{"compound": "asymmetric 52.2° Σ75 (3 -4 0)/(2 -11 10) grain boundary of CsCl-type NiAl with interstitial carbon", "system": "site at rank 1 of 108 in descending stability according to a machine-learned interatomic potential, solute atoms per area 0.81 nm⁻²", "method": "r²SCAN", "remark": "may depend on the cell's size", "shortest C-Ni distance [Å]": 1.91, "Voronoi volume of the C solute [Å³]": 8.5}